DFT results

DFT (PBEsol) predicts that Ti substituting for Sc in double perovskite Cs2NaScCl6 in Fm-3m (1 in 4) has a net spin magnetic moment per cell of 1 Bohr magnetons and a largest on-site spin moment of 0.764 Bohr magnetons. EAM (force field) gives the (10-10) surface of α-Ti in P63/mmc (10.2 Å film) an E_surf of 1.4 J m-2. Measurements on Ti (P63/mmc) find a mean surface energy of 1.7 J/m². PBE+rVV10L gives Nb1 O5 Ta1(100) surface in Pmn2₁, No. 31 (d_slab = 5.8 Å) an IP of 6.2 eV. DFT (PBE) predicts that Cr1 F2(001) surface in P2₁/c, No. 14 (d_slab = 4.7 Å) has a work function φ of 4.9 eV. DFT (PBE) gives a neutral Ga vacancy (site 4 of 5) in Ga5AlN6 in Cm (36-atom cell, from the pure elements) (remark: doubtful: it includes the strain energy of another functional's geometry) a defect formation energy of 7.0 eV. DFT (PBE) predicts that a (110)-oriented surface of orthorhombic tridymite (SiO₂) in C222₁, No. 20 (d_slab = 4.4 Å) has an average nearest-neighbor distance ⟨dNN⟩ of 1.648 angstrom, an extent of the slab's atomic coordinates along the surface normal of 2.291 angstrom and a minimum interatomic distance of 1.628 angstrom. MACE-MPA-0 (machine-learned potential) predicts that a neutral boron vacancy (V_{B}) in Al2 B1 In1 Sb4 in Pmm2, No. 25 (32-atom supercell, referenced to the pure elements) has a defect formation energy of -0.6 eV. r2SCAN+rVV10 gives an atomically thin sheet of 1T-CrTe₂ in P3̄m1, No. 164 (4-layer stack) a N(E) within ~0.2 eV of EF of 0.469 states/eV per atom, a spin polarisation near the Fermi level of 30.44 % and a largest on-site spin moment of 3.028 Bohr magnetons. DFT (LDA) gives chalcopyrite-type ZnGeP₂(110) surface (d_slab = 3.9 Å) an EA of 4.5 eV. In experiments on ZnGeP2 (I-42d), the electron affinity is 3.5 eV. DFT (r2SCAN) predicts that an atomically thin sheet of ordered WS₁.₂Se₀.₈ in Cm, No. 8 (2-layer stack) (remark: doubtful) has an EA of 3.8 eV. DFT (PBEsol) gives the (110) surface of B2 NiAl in Pm-3m (12.1 Å film) a N(E) within ~0.2 eV of EF of 0.434 states/eV per atom. PBE+D3(BJ) predicts that antimony at the zirconium position (Sb_{Zr}) in ordered Hf₀.₅Zr₀.₅S₂ in P3̄m1, No. 164 (1 in every 4 substituted) (remark: doubtful: the moment doesn't fit the electron count, so bands are partly filled on this k-mesh) has a net spin magnetic moment per cell of 0.556 Bohr magnetons and a largest on-site spin moment of 0.074 Bohr magnetons. r2SCAN+rVV10 gives neutral antisite tungsten on the selenium sublattice (W_{Se}) (site 1 of 4) in Mo1 Se8 Ta1 W2 in Pmm2, No. 25 (calculated in a cell of 24 atoms) a N(E) within ~0.4 eV of EF of 0.066 states/eV per atom. DFT (PBEsol) predicts that Mo1 Re2 Ti1(110) surface in Fm3̄m, No. 225 (d_slab = 8.8 Å) has a N(E) within ~0.2 eV of EF of 0.857 states/eV per atom. DFT (r2SCAN) gives the (110) surface of chalcopyrite AgInSe2 in I-42d (4.3 Å film) an EA of 3.9 eV. PBE+D3(BJ) gives an atomically thin sheet of ordered Hf₀.₇₅Zr₀.₂₅S₁.₂₅Se₀.₇₅ in Pm, No. 6 (number of layers: 1) an E_form of -1.5 eV/atom. rSCAN predicts that C1 Hf1 N3 Zr3 in P3m1, No. 156 has a N(E) within ~0.4 eV of EF of 0.250 states/eV per atom. DFT (PBE) gives a neutral niobium vacancy (V_{Nb}) in L21 NbFe₂Al (32-atom supercell, referenced to the pure elements) a defect formation energy of 4.5 eV. DFT (r2SCAN) predicts that Hf1 Mo1 Si1 in Pnma, No. 62 (remark: doubtful: it includes the strain energy of another functional's geometry) has an E_form of -0.7 eV/atom. MACE-MPA-0 (machine-learned potential) predicts that ordered Mg₀.₂₅Cd₀.₂₅Zn₀.₅O in P3m1, No. 156 has a volume of 13 Å³ per atom. PBE0@PBE gives Mg1 S3 Zn2(010) surface in Cc, No. 9 (d_slab = 17.2 Å) a theoretical band gap of 4.6 eV. DFT (LDA) gives a neutral antimony vacancy (V_{Sb}) in ordered In₀.₅Al₀.₅Sb in P4̄m2, No. 115 (32-atom supercell, referenced to the pure elements) (remark: doubtful: it includes the strain energy of another functional's geometry) a defect formation energy of 3.0 eV. PBE+D3(BJ)+SOC gives antimony at the tin position (Sb_{Sn}) (site 2 of 6) in Ge3 Si5 Sn6 in Cm, No. 8 (doped with 16.7% antimony) a N(E) within ~0.4 eV of EF of 0.245 states/eV per atom. DFT (LDA) gives Zn substituting for Al in LaAlO3 in Imma (12.5% Zn) a net spin magnetic moment per cell of 1 Bohr magnetons and a largest on-site spin moment of 0.091 Bohr magnetons.